Computed values

1. amorphous Si3N4 with 4.3 NH2 and 4.3 NH per nm², butyl(dimethylamino)dimethylsilane adsorbed, 2.33 nm² cell: transition-state theory on ωB97M-V//r²SCAN+rVV10 (remark: not checked against measurements; one patch of a glass that a learned potential made; the slab has a lower form) Arrhenius E_des for intact molecular desorption at 250 °C 0.85 eV, log10 of the molecular desorption rate constant in s⁻¹ at 150 °C 9.0, log10 of the molecular desorption rate constant in s⁻¹ at 250 °C 11.0, log10 of the molecular desorption rate constant in s⁻¹ at 350 °C 12.3
2. amorphous SiO2 with 4.1 OH/nm², Mo(CO)6 adsorbed on a full inhibitor layer of butyl(dimethylamino)dimethylsilane (bound by SiMe2(nBu)(NMe2) + H* → SiC6H15* + C2H7N; 2.1 per nm²), less one molecule per cell,, slab cell with a surface area of 1.45 nm²: transition-state theory on ωB97M-V//r²SCAN+rVV10 (remark: not checked against measurements; one patch of a glass that a learned potential made; the slab has a lower form; with estimated vibrations) Arrhenius E_des for intact molecular desorption at 250 °C 0.48 eV, log10 of the molecular desorption rate constant in s⁻¹ at 150 °C 10.6, log10 of the molecular desorption rate constant in s⁻¹ at 250 °C 11.8, log10 of the molecular desorption rate constant in s⁻¹ at 350 °C 12.5
3. bare W(110), MoCl5 adsorbed on a full inhibitor layer of pentanenitrile (bound by BuCN → C5H8N* + ½ H2; 2.7 per nm²), less one molecule per cell,, 1.48 nm² cell: transition-state theory on r²SCAN+rVV10 (remark: not checked against measurements; with estimated vibrations) Arrhenius E_des for intact molecular desorption at 400 °C 4.71 eV, log₁₀ of the Arrhenius prefactor for desorption of the intact molecule, in s⁻¹, at 400 °C 18.7, log10 of the molecular desorption rate constant in s⁻¹ at 250 °C -26.7, log10 of the molecular desorption rate constant in s⁻¹ at 400 °C -16.6, log10 of the molecular desorption rate constant in s⁻¹ at 550 °C -10.2
4. bare ruthenium(0001), RuO4 adsorbed on a full inhibitor layer of 1,2,4-triazole (bound by triazole → C2H3N3*; 3.8 per nm²), slab cell with a surface area of 1.57 nm²: transition-state theory on optB88-vdW//r²SCAN+rVV10 (remark: not checked against measurements; with estimated vibrations) Arrhenius E_des for intact molecular desorption at 250 °C 2.41 eV, log10 of the molecular desorption rate constant in s⁻¹ at 150 °C -11.6, log10 of the molecular desorption rate constant in s⁻¹ at 250 °C -6.0, log10 of the molecular desorption rate constant in s⁻¹ at 350 °C -2.3